## Ti-Pd-Bi compound Ti2Pd9Bi (space group No. 123)
r²SCAN results
remark: metallic, and in good metals electrons carry most of the heat
ratio of bulk to shear moduli (K/G): 2.73
longitudinal speed of sound: 4.75 km/s
S-wave velocity V_S: 2.36 km/s
mean sound velocity v_m: 2.64 km/s
θ_D: 315 K
κ_ph,min: 0.84 W/m-K

## YPdGe2 (yttrium palladium germanide) (space group No. 166)
r²SCAN results
Fermi-level DOS projected onto Y 4d orbitals (per eV per Y atom): 0.52
Fermi-level DOS projected onto Pd 4d orbitals (per eV per Pd atom): 0.15
Fermi-level DOS projected onto Ge 4s orbitals (per eV per Ge atom): 0.013
Fermi-level DOS projected onto Ge 4p orbitals (per eV per Ge atom): 0.21

## pilsenite (Bi4Te3)
r2SCAN+rVV10 results
incompressibility: 36 GPa

## AgScP2O7 (space group P21/c)
r²SCAN results
electron effective mass m*: 0.65 m_0

## CaCePt4 (space group F-43m)
r²SCAN results
reflectance dip wavelength: 480 nm
reflectance at the dip minimum: 51 %

## Cs3KCdCl6 (cesium potassium cadmium chloride) (space group No. 167)
r2SCAN+rVV10 results
absolute value of eQV_zz/h at the chlorine nucleus: 12.5 MHz
highest Cl NQR frequency: 6.27 MHz

## Li2CaZrSe4 (lithium calcium zirconium selenide) (space group No. 10)
r2SCAN+SOC results
valence-band split-off energy: 0.41 eV
valence-band spin splitting: 0.00 meV
spin-splitting parameter α of the valence band: 0.00 eV Å
magnitude of the conduction-band spin splitting: 0.00 meV
SOC-induced spin-splitting parameter α (conduction band): 0.00 eV Å

## V-Zn-Al compound VZn2Al (space group No. 123)
r²SCAN results
remark: metallic, and in good metals electrons carry most of the heat
ratio of bulk to shear moduli (K/G): 1.20
longitudinal speed of sound: 5.93 km/s
S-wave velocity V_S: 3.72 km/s
mean sound velocity v_m: 4.10 km/s
θ_D: 508 K
κ_ph,min: 1.3 W/m-K

## In-Ga-Sn compound InGa2Sn4 (space group No. 65)
r²SCAN results
remark: metallic, and in good metals electrons carry most of the heat
ratio of bulk to shear moduli (K/G): 4.35
longitudinal speed of sound: 3.02 km/s
S-wave velocity V_S: 1.27 km/s
mean sound velocity v_m: 1.43 km/s
θ_D: 145 K
κ_ph,min: 0.36 W/m-K

## Mg-Pd-Cu compound MgPd4Cu3 (space group No. 123)
r²SCAN results
absolute value of eQV_zz/h at the palladium nucleus: 28.4 MHz
highest Pd NQR frequency: 7.90 MHz

## Zr-Pt-Ga compound Zr4PtGa3 (space group No. 25)
r²SCAN results
shortest Ga–Ga distance: 2.54 Å
minimum platinum–gallium bond distance d_min: 2.65 Å
minimum zirconium–platinum bond distance d_min: 2.74 Å
minimum zirconium–gallium bond distance d_min: 2.79 Å

## Li2MnIrO6 (lithium manganese iridium oxide) (space group No. 5)
r2SCAN+U results
average Bader volume of Li: 3.0 Å³
average Bader volume of Mn: 6.6 Å³
average Bader volume of Ir: 10.7 Å³
average Bader volume of O: 13.4 Å³

## C9H19AlN2 (space group No. 59)
r2SCAN+rVV10 results
mean Bader effective charge Q_B of N: -1.49 e
mean Bader effective charge Q_B of H: 0.02 e
mean Bader effective charge Q_B of Al: 2.43 e
mean Bader effective charge Q_B of C: 0.02 e

## Na2CeUS4 (space group P2/m)
r²SCAN results
net magnetization: 0.5 μB/atom

## TbYO2(O2) (space group No. 8)
r²SCAN results
remark: 4f levels left out
energy above the convex hull: 1 meV/atom
density ρ: 6.68 g/cc

## LiCa2Rh3 (space group R-3m)
r²SCAN results
maximum ρλ over the transport axes: 95.8 ×10⁻¹⁶ Ω m²
current spin polarisation P: 4 %

## MgMoO4 (space group Cmcm)
r²SCAN results
m_e* (DOS): 12 m_0
electron effective density of states (Nc) at 300 K: 1e+21 cm^-3
ΔE to next CB: 0.00 eV
hole effective mass: 1.5 m_0
m_dh*: 1.7 m_0
effective valence band density of states (300 K): 5.7e+19 cm^-3

## InMo4S8 (indium molybdenum sulfide) (space group No. 216)
r²SCAN results
average Bader volume of In: 17.7 Å³
average Bader volume of Mo: 13.1 Å³
average Bader volume of S: 21.9 Å³

## Mg-In-Al compound Mg5In6Al (space group No. 71)
r²SCAN results
unscreened Drude plasma frequency ħω_p: 8.34 eV
lowest principal unscreened plasma frequency: 7.76 eV
ħω of the lowest plasmon: 11.70 eV
−ε_1/ε_2 at 633 nm: 1.5
α_s (opaque sample): 14 %
luminous transmittance of a 10 nm thick film: 13 %

## Y4GeSe3 (space group No. 65)
r²SCAN results
DOS at the Fermi level: 0.33 per eV per atom

## Ba4Al3TiO4(PO4)4F4 (space group No. 2)
r²SCAN results
DOS at the Fermi level: 0.073 per eV per atom

## La6BiAs5 (lanthanum bismuth arsenide) (space group No. 12)
r2SCAN+rVV10 results
mean Bader effective charge Q_B of La: 1.66 e
mean Bader effective charge Q_B of Bi: -1.48 e
mean Bader effective charge Q_B of As: -1.69 e

## Na2Y2UTe6 (sodium yttrium uranium telluride) (space group No. 12)
r2SCAN+rVV10 results
formation energy: -1.4 eV atom⁻¹

## Ca2PtInO6 (calcium platinum indium oxide) (space group No. 14)
HSE results
computed minimum direct band gap: 0.70 eV

## Cs2Ag2SrBr6 (cesium silver strontium bromide) (space group No. 12)
r2SCAN+rVV10 results
mean atomic volume: 37 Å³ per atom

## BaCuAgSb2 (barium copper silver antimonide) (space group No. 119)
r2SCAN+rVV10 results
formation energy: -0.5 eV atom⁻¹

## Ho2Ti2O5S2 (space group I4/mmm)
r²SCAN results
energy offset between the first and second valence bands: 0.00 eV

## Sc-Mg-Pd compound Sc5MgPd6 (space group No. 71)
r²SCAN results
reflectance dip wavelength: 400 nm
reflectance at the dip minimum: 25 %

## CaLaPt5Ge2 (space group P4/mmm)
r²SCAN results
DOS at the Fermi level: 0.37 per eV per atom

## Pu2PON (space group No. 156)
r²SCAN results
minimum plutonium–nitrogen bond distance d_min: 2.27 Å
minimum plutonium–oxygen bond distance d_min: 2.29 Å
minimum plutonium–phosphorus bond distance d_min: 2.88 Å

## RbCoTc2O8 (rubidium cobalt technetium oxide) (space group No. 147)
r2SCAN+U results
Co magnetic moment: 2.49 Bohr magnetons
Tc magnetic moment: -0.17 Bohr magnetons

## Sr-Pt-Ag compound Sr6PtAg5 (space group No. 65)
r²SCAN results
5d-projected electron count per Pt site in the occupied bands: 9.5
normalized first moment of the occupied Pt 5d projected density of states about E_F: -2.67 eV
4d-projected electron count per Ag site in the occupied bands: 9.9
normalized first moment of the occupied Ag 4d projected density of states about E_F: -5.01 eV